Computed values

1. Ta5Mn in Cmmm, -3% biaxial strain in the (001) plane: r2SCAN cell length a 4.481 Å, unit cell dimension b 13.20 Å, c-axis length 3.320 Å, crystal density 16.23 g cm⁻³, mean nearest-neighbour distance 2.710 Å, minimum first-shell coordination distance d_min of Ta 2.637 Å
2. Au₂Ba₄AsP in P2/m: PBEsol (remark: doubtful) cell length a 7.872 Å